1. L10 CoPt (space group P4/mmm), Mn substituting for Co, 25% Mn: PBEsol+DMFT largest long-lived d-shell local moment in the paramagnetic state 3.787 μ_B, largest instantaneous d-electron local moment 3.921 μ_B
2. hexagonal Hf3SrN4 (space group P63/mmc, hexagonal), neutral interstitial Sr, calculated in a cell of 48 atoms: optPBE-vdW density of electronic states g(E) within roughly 0.4 eV on either side of the Fermi level 0.227 states/eV per atom
3. triclinic Ru2BaO8 (space group P-1, triclinic), N-for-O substitution (site 3 of 3), 1 in every 24 substituted: PBEsol+DMFT largest long-lived d-shell local moment in the paramagnetic state 0.593 μ_B, largest instantaneous d-electron local moment 1.732 μ_B
4. SnTeS4, Bi-for-Sn substitution in a sheet, 1 in every 12 substituted: PBEsol work function 6.03 eV